Computed values

r2SCAN+rVV10 predicts that AlMe2(OiPr) adsorbed on hydroxylated β-Ga2O3(010), with 5.8 terminal OH and 5.8 bridging OH per nm² (associative (non-dissociative) adsorption at 0.73 nm⁻²) (remark: a bond of the surface opens) has a min. d(O–Ga), adsorbate O to surface Ga of 1.99 Å, a min. d(Al–O), adsorbate Al to surface O of 1.86 Å, a largest Al-O bond length change upon adsorption of 0.214 Å, a largest C-O bond length change upon adsorption of 0.067 Å and a largest Al-C bond length change upon adsorption of 0.031 Å.